ordered InP<sub>0.5</sub>Sb<sub>0.5</sub> (space group R-3m, #166), Sn<sub>Sb</sub>, doped with 25% tin by DFT-PBEsol → density of states within about 0.4 eV of the Fermi level 0.432 states/eV per atom
Hf2VRe3 (space group P63/mmc) by DFT (LDA) → density of states within about 0.4 eV of the Fermi level 0.778 states/eV per atom